## isolated Zr adatom at the B-type step (triangular microfacet) on Al(111)
GGA-PBEsol results
remark: the same calculation in r2SCAN+rVV10 missed its lab check on metal adatoms; a lower site may have been missed; the adatom is metastable, as it's lower once it enters or rearranges the surface
adsorption energy at the step's foot, from the free atom (negative if bound): -5.997 eV

## RuSi in Pm-3m, dissolved Rh, rich limits set by the pure elements or spontaneous vacancies, ignoring other compounds
RPBE on r2SCAN geometries results
remark: not checked against measurements
equilibrium activation energy of diffusion as an interstitial, from its most stable site (Ru-rich): 7.39 eV
equilibrium activation energy of diffusion as an interstitial, from its most stable site (Si-rich): 7.86 eV

## a-In-Zn-O (cation ratio In:Zn = 5:1), In atom (bonded to 6 O at 2.06 to 2.63 Å), melt-quench model no. 3, without defects
HSE06 on r2SCAN geometries results
remark: such values missed their lab check, which had only other elements; a learned potential made the glass
quadrupole coupling C_Q of ¹¹⁵In: 249 MHz

## clean (100)-oriented TiN surface, surface Ti atom (bonded to 5 N, and to Si of the adsorbate; level with the adsorbate-free surface's top heavy atom) beside the adsorbed product of the step SiH3(NiPr2) → SiH3* + NiPr2*, surface coverage 0.86 nm⁻²
PBEsol ΔSCF on r2SCAN+rVV10 geometries results
remark: its lab check passed, but had no case like this; the product may have lower forms
core-level Ti 2p3/2 binding-energy shift (relative to the substrate's own line): 0.07 eV